First-principles data

orthorhombic Al6Mn
functional: rMS-RPBEl
electronic density of states near the Fermi level (within about 0.4 eV): 0.305 states/eV per atom

Sn5Ag (space group Fmmm), neutral Ag on the Sn site (site 2 of 3), calculated in a cell of 24 atoms
functional: HSE06
electronic density of states near the Fermi level (within about 0.4 eV): 0.399 states/eV per atom

La3Ti4O12 (space group Amm2)
functional: SOGGA
electronic density of states near the Fermi level (within about 0.4 eV): 0.243 states/eV per atom

AgIrCa2C (space group P4/mmm), neutral Xe interstitial defect, calculated in a cell of 30 atoms
functional: r2SCAN
electronic density of states near the Fermi level (within about 0.4 eV): 0.318 states/eV per atom

Sn3NiPd2Sc3 (space group P31m), In incorporated on the Sn sublattice, sublattice concentration 1/9
functional: r2SCAN
electronic density of states near the Fermi level (within about 0.4 eV): 0.338 states/eV per atom

AgPt9Y2 (space group P4/mmm)
functional: BEEF-vdW
electronic density of states near the Fermi level (within about 0.4 eV): 0.809 states/eV per atom

A15 Mo3Ge, Ni incorporated on the Ge sublattice, sublattice concentration 1/8
functional: optB88-vdW
electronic density of states near the Fermi level (within about 0.4 eV): 0.526 states/eV per atom

NbSi2 (space group P3112), W incorporated on the Nb sublattice, sublattice concentration 1/9
functional: PBEsol
electronic density of states near the Fermi level (within about 0.4 eV): 0.326 states/eV per atom

L12 Ir3V
functional: r2SCAN
electronic density of states near the Fermi level (within about 0.4 eV): 0.575 states/eV per atom

CuIrMg4 (space group P4/mmm)
functional: optPBE-vdW
electronic density of states near the Fermi level (within about 0.4 eV): 0.305 states/eV per atom

Ti4Ru3Ag (space group Fmmm)
functional: r2SCAN
electronic density of states near the Fermi level (within about 0.4 eV): 0.618 states/eV per atom

Ti2VSi2Ge (space group Cmmm), neutral V-on-Ge antisite, 36-atom cell
functional: TM
electronic density of states near the Fermi level (within about 0.4 eV): 0.742 states/eV per atom

SnPd4Ca2Ge3 (space group C222)
functional: mBEEF
electronic density of states near the Fermi level (within about 0.4 eV): 0.438 states/eV per atom

BiPdMg4 (space group C2/c), neutral vacant Bi site, calculated in a cell of 24 atoms
functional: r2SCAN+SOC
electronic density of states near the Fermi level (within about 0.4 eV): 0.341 states/eV per atom

Al2Co2Ir2MnHf (space group P-4m2), neutral vacant Hf site, calculated in a cell of 32 atoms
functional: r2SCAN
electronic density of states near the Fermi level (within about 0.4 eV): 0.311 states/eV per atom
spin polarisation of the electronic states near the Fermi level: 14.72 %
net spin magnetic moment per cell: 24.35 μ_B
highest spin moment of any atom: 3.545 μ_B

Ga6Ag5Mg (space group C2/m), neutral Mg on the Ga site (site 2 of 2), calculated in a cell of 36 atoms
functional: PBEsol
electronic density of states near the Fermi level (within about 0.4 eV): 0.329 states/eV per atom

PtPd14Bi (space group Amm2), neutral Pd vacancy (site 2 of 7), 32-atom cell
functional: HSE06
electronic density of states near the Fermi level (within about 0.4 eV): 1.030 states/eV per atom

Bi4Ag3MgSr2 (space group P-4m2), neutral vacant Ag site (4-fold site), calculated in a cell of 30 atoms
functional: r2SCAN+SOC
electronic density of states near the Fermi level (within about 0.4 eV): 0.188 states/eV per atom

ScYSe2 (space group P4/mmm), neutral Y self-interstitial, calculated in a cell of 32 atoms
functional: r2SCAN+D3(BJ)-ATM+SOC
remark: doubtful: a label or description may not fit the structure that was computed
electronic density of states near the Fermi level (within about 0.4 eV): 0.497 states/eV per atom

CuO (space group P42/mmc), Au substituting for Cu, 1 in 16
functional: BEEF-vdW
electronic density of states near the Fermi level (within about 0.4 eV): 0.566 states/eV per atom

Ni7Nb2 (space group C2/m), vanadium incorporated on the Nb sublattice, V doping level: 25%
functional: optB88-vdW
electronic density of states near the Fermi level (within about 0.4 eV): 0.957 states/eV per atom

SrY2Ni4Ga2 (space group C2/m), neutral Ni vacancy (8-fold site), 27-atom cell
functional: r2SCAN+rVV10
electronic density of states near the Fermi level (within about 0.4 eV): 0.652 states/eV per atom

GaCo3Mn2 (space group P-3m1), Ge incorporated on the Ga sublattice, sublattice concentration 1/6
functional: r2SCAN
electronic density of states near the Fermi level (within about 0.4 eV): 0.749 states/eV per atom
spin polarisation of the electronic states near the Fermi level: 30.11 %
net spin magnetic moment per cell: 50.55 μ_B
highest spin moment of any atom: 3.103 μ_B

CuPdP2O7 (space group C2), neutral vacant O site (site 4 of 4), calculated in a cell of 33 atoms
functional: PBEsol
remark: not the ground state
electronic density of states near the Fermi level (within about 0.4 eV): 0.438 states/eV per atom
spin polarisation of the electronic states near the Fermi level: -6.69 %
highest spin moment of any atom: 0.636 μ_B